Formula; Symmetry; Case; Theory; Remark; Result
ZrGe2F8; No. 12; conduction electrons; r²SCAN + SOC; -; "Seebeck coefficient α for a doping density of 1e+18/cm³ at 900 K -812 uV/K; Seebeck coefficient α for a doping density of 1e+19/cm³ at 900 K -614 uV/K; Seebeck coefficient α for a doping density of 1e+20/cm³ at 900 K -415 uV/K; Seebeck coefficient α for a doping density of 1e+21/cm³ at 900 K -217 uV/K"
BaGeOF4; No. 57; mobile holes (h⁺); r²SCAN + SOC; -; "(S²σ/τ)_max at T = 300 K 21 ×10¹⁰ W/(m K² s); (S²σ/τ)_max at T = 600 K 29 ×10¹⁰ W/(m K² s); (S²σ/τ)_max at T = 900 K 33 ×10¹⁰ W/(m K² s)"
CsCl-type TiRu; -; mobile holes (h⁺); r²SCAN + SOC; The undoped crystal's own electrons and holes change the coefficient by 10 μV/K or more up to 10²¹ per cm³ at 300 K, up to 10²¹ at 600 K and up to 10²¹ at 900 K, and the second set's often at heavier doping and lower temperature too. Those values hang on the overlap, and on giving electrons and holes the same relaxation time. HSE06 gives these bands no gap; "Seebeck coefficient α for a doping density of 1e+18/cm³ at 600 K 7 uV/K; Seebeck coefficient α for a doping density of 1e+19/cm³ at 600 K 7 uV/K; Seebeck coefficient α for a doping density of 1e+20/cm³ at 600 K 7 uV/K; Seebeck coefficient α for a doping density of 1e+21/cm³ at 600 K 7 uV/K"
SmRh3C; Pm-3m; -; r²SCAN; -; energy below which phonons contribute half of the electrical resistivity at 77 K 14 meV
CdAu2F8; P4/mcc; at 300 K; r²SCAN; -; "frequency at 50% cumulative lattice thermal conductivity 31 cm⁻¹; frequency at 90% cumulative lattice thermal conductivity 116 cm⁻¹"
ThCu2P2; P-3m1; -; r²SCAN; -; "rms atomic displacement of thorium per Cartesian direction at 298 K 0.069 Å; rms atomic displacement of copper per Cartesian direction at 298 K 0.102 Å; rms atomic displacement of phosphorus per Cartesian direction at 298 K 0.076 Å"
K3NpMo2O10; No. 2; -; HSE; -; "ion-clamped dielectric constant 2.83; optical index n 1.68; birefringence magnitude 0.052; below-bandgap Fresnel reflectance 0.065; electronic contribution to the polarizability 25.5 Å³ per formula unit"
calcite-type InBO3; R-3c; -; r²SCAN; -; "minimum B–O interatomic distance 1.38 Å; minimum In–O interatomic distance 2.17 Å"